Calculated properties

Q: What does SevenNet-0 (machine-learned potential) give for orthorhombic ZrHf2Sc9 (space group Immm) (remark: without LO-TO splitting)?
A: The top optical phonon is 161 cm⁻¹.